Computed values

BaMgTiO4 in I-4; hybrid DFT (HSE06); theoretical band gap 6.08 eV
TlAgF<sub>6</sub> in P-1; DFT (PBEsol); volume 16.0 A^3/atom
Mn3ReO6 in P21/c; r2SCAN+U; volume 11.0 A^3/atom
Ba<sub>3</sub>ZnAl<sub>2</sub>Si<sub>3</sub> in P-62m; DFT (r2SCAN); theoretical density 4.12 g cm⁻³; ΔE vs. competing phases -8 meV/atom; cohesive energy per atom 3.67 eV per atom; D(E<sub>F</sub>) 0.42 per eV per atom
CaRuSi in P4/nmm; DFT (r2SCAN); formation enthalpy -0.72 eV per atom
LaAcMo<sub>2</sub>N<sub>6</sub> in Pc; r2SCAN+D4; formation enthalpy -1.16 eV per atom
EuGdLuO4 in Pmc21; DFT (r2SCAN); theoretical band gap 0.14 eV
IrTeI in F-43m; r2SCAN+rVV10; magnetization M 0.00 μB/atom
TlCu<sub>3</sub>Se<sub>2</sub> in C2/m; hybrid DFT (HSE06); theoretical band gap 0.75 eV
Ta<sub>3</sub>Co in I-42m; DFT (PBE); volume 16.4 A^3/atom
Ra<sub>2</sub>CaMoO<sub>6</sub> in Fm-3m; DFT (PBEsol); theoretical band gap 2.16 eV
Ca<sub>3</sub>LuGeSi<sub>5</sub> in Amm2; DFT (r2SCAN); formation enthalpy -0.52 eV per atom
La<sub>2</sub>CoFeO<sub>6</sub> in R-3; DFT (r2SCAN); modulus of elasticity in shear 76 GPa; E 201 GPa
Pt2IBr7 in P1; HSE06+D3; volume 26.2 A^3/atom
ZrSb2 in Pnma; DFT (r2SCAN); formation enthalpy -0.63 eV per atom
wurtz-stannite Cu<sub>2</sub>FeSiS<sub>4</sub>; DFT (r2SCAN); magnetization M 0.00 μB/atom